| crystal | space group | system | functional | remark | result |
|---|---|---|---|---|---|
| Ir (iridium) | Fm-3m, cubic | free-standing (111) nanofilm (thickness 1.78 nm), thickness: 8 atomic layers, top-side adsorbate: ordered N at 7.8 atoms/nm², temperature: 300 K, transport direction: [10-1] | DFT-r2SCAN | not checked against measurements; the adsorbed layer is unstable against desorbing as molecules | Sharvin conductance per width GSh/W at a Fermi-level offset of -0.2 eV 34.2 G₀/nm; Sharvin conductance per width GSh/W at a Fermi-level offset of -0.1 eV 34.5 G₀/nm; Sharvin conductance per width GSh/W at a Fermi-level offset of +0.1 eV 33.4 G₀/nm; Sharvin conductance per width GSh/W at a Fermi-level offset of +0.2 eV 33.4 G₀/nm |
| TiSi (titanium monosilicide) | Pnma, orthorhombic | free-standing (010) nanofilm (thickness 0.18 nm), 1 monolayer, 300 K, transport along [100] | PBEsol on rescaled r2SCAN geometries | not checked against measurements; partly reconstructed from the ideal cut; functionals differ widely on its moments; gapped, so only thermal carriers conduct and the value is very unsure | ballistic conductance normalised to width 0.0341 G₀/nm; ballistic conductance per unit area 0.0146 ×10¹⁵ S/m²; area-normalized ballistic conductance relative to bulk 0.0577; relative conductivity σ/σ_bulk (constant-τ approximation, same τ for both) 0.0233 |